Calculated properties

When DyCoGa (Pnma, orthorhombic) is calculated with DFT-r2SCAN (remark: metallic, and in good metals electrons carry most of the heat), the ratio of bulk to shear moduli (K/G) is 1.73, the P-wave velocity VP is 4.01 km/s, the shear wave velocity is 2.29 km/s, the Debye sound velocity vD is 2.55 km/s, the Debye characteristic temperature is 290 K and the minimum lattice contribution to the thermal conductivity is 0.70 W/(m·K).
When GdPd2Al3 (P6/mmm, hexagonal) is calculated with DFT-r2SCAN (remark: metallic, and in good metals electrons carry most of the heat), the ratio of bulk to shear moduli (K/G) is 1.78, the P-wave velocity VP is 5.48 km/s, the shear wave velocity is 3.10 km/s, the Debye sound velocity vD is 3.45 km/s, the Debye characteristic temperature is 395 K and the minimum lattice contribution to the thermal conductivity is 0.96 W/(m·K).
We ran DFT-r2SCAN on Sr5Zn6 (Cmmm, orthorhombic) (remark: metallic, and in good metals electrons carry most of the heat) and found that its ratio of bulk to shear moduli (K/G) is 2.60, its P-wave velocity VP is 3.17 km/s, its shear wave velocity is 1.60 km/s, its Debye sound velocity vD is 1.79 km/s, its Debye characteristic temperature is 172 K and its minimum lattice contribution to the thermal conductivity is 0.37 W/(m·K).
When Sr3Pt7B2 (R-3m, rhombohedral) is calculated with DFT-r2SCAN (remark: metallic, and in good metals electrons carry most of the heat), the ratio of bulk to shear moduli (K/G) is 2.21, the P-wave velocity VP is 4.13 km/s, the shear wave velocity is 2.20 km/s, the Debye sound velocity vD is 2.45 km/s, the Debye characteristic temperature is 282 K and the minimum lattice contribution to the thermal conductivity is 0.71 W/(m·K).